First-principles data

- trigonal MnNiO8Te2 (space group P-3m1): mTASK (remark: doubtful) hole mass (harmonic mean over directions) 0.616 m_e
- triclinic C2N2SnTe2 (space group P-1): LAK hole mass (harmonic mean over directions) 0.485 m_e
- orthorhombic LaMgNO (space group Pca21): SevenNet-0 (machine-learned potential) lowest optical phonon at the zone centre (negative if imaginary) 89.00 cm⁻¹
- Na2HgSiS3Se (space group Cm): DFT-HSE06 calculated smallest direct gap 2.767 eV
- orthorhombic AsGaInSb (space group Pmmn): DFT-HSE06 (remark: doubtful: it includes the strain energy of another functional's geometry) formation energy 0.01 eV/atom
- rhombohedral PSe2 (space group R-3m): r2SCAN+D3(BJ) density of states within about 0.2 eV of the Fermi level 0.437 states/eV per atom
- trigonal Co2Ga2Ge (space group P-3m1), -1% biaxial strain in the (0001) plane: BLYP calculated band gap 0.00 eV
- Cu2Ni3Sn2 (space group Cm), +3% shear strain between [100] and [010]: DFT-r2SCAN density of states within about 0.2 eV of the Fermi level 0.611 states/eV per atom, energy relative to the unstrained cell 1.008 meV/atom, shear stress 0.732 GPa